Computed values

crystal & case & theory & remark & classical capture barrier from the configuration-coordinate curves (electron capture at charge +5) [eV] \\
\hline
monoclinic hafnium oxide & $\mathrm{Ta_{i}}$, spin-polarized, total moment 0 μB at charge state +5 and 1 μB at charge state +4 & DFT-r2SCAN & the same atoms are lower as another defect; an unsure charge correction; from an extrapolated curve; such barriers missed their lab check, and real ones can be far lower & 1.45 \\